First-principles data

Task: estimate the MACE-MPA-0 (machine-learned potential) result for La₂Fe₁₇ (No. 166) (-2% biaxial strain in the (0001) plane).
Answer: atomic volume 14 Å3/atom

Q: What does MS2 give for CoNi₅ (No. 12)?
A: The magnetic moment is 0.9 μB/atom.

Task: estimate the DFT-PBEsol result for FeZnSn₂O₆ (No. 146).
Answer: atomic volume 11 Å3/atom

Task: estimate the DFT (LDA) result for LiBrF₆ (No. 166).
Answer: E_f -1.5 eV/atom

Q: What does SevenNet-0+D3(BJ) (machine-learned potential) give for Ca2CdO3 (P-3m1)?
A: The C44 is 54.44 GPa, the Poisson's ratio ν_H in the Hill approximation is 0.288, the polycrystalline P-wave velocity is 6.303 km s⁻¹, the polycrystalline shear wave velocity is 3.440 km s⁻¹ and the Debye temperature from elastic wave velocities is 478.7 K.

Task: estimate the DFT-PBEsol result for Mo3MnIn2C2 (P3m1).
Answer: atomic volume 14 Å3/atom

Q: What does DFT (r2SCAN) give for NbCo₂Sn (No. 225)?
A: The power reflection coefficient at 589 nm is 57.73 %, the refractive index n (λ = 589 nm) is 6.169, the refractive index n (λ = 193 nm) is 1.921 and the 193 nm extinction coefficient is 2.281.

Q: What does DFT (r2SCAN) give for CdSnBr₆ (No. 148)?
A: The atomic volume is 30 Å3/atom.

Q: What does HISS give for RhMn3Ag2 (Pm)?
A: The magnetic moment is 0.7 μB/atom.

Q: What does ωB97X give for C₂H₈AtN (No. 12)?
A: The computed VBM–CBM gap is 8.9 eV.

Task: estimate the SCAN result for Pd₇Ni₂Sn₂Sb (No. 164) (at 12 GPa).
Answer: density of states N(E) averaged over approximately E_F ± 0.4 eV 0.465 states/eV per atom

Q: What does hybrid DFT (HSE06) give for Mg₂PbSnS₄ (No. 10)?
A: The lattice constant a is 6.761 angstrom, the cell length b is 3.905 angstrom, the c lattice constant is 6.910 angstrom, the D_calc is 4.841 g/cc, the mean NN distance is 2.717 angstrom and the conventional unit cell angle β is 109.0 deg.